First-principles data

| Crystal | Space group | Method | net spin moment [μ_B/atom] |
|---|---|---|---|
| Au2Se | P4/nmm | r²SCAN+rVV10 | 0.00 |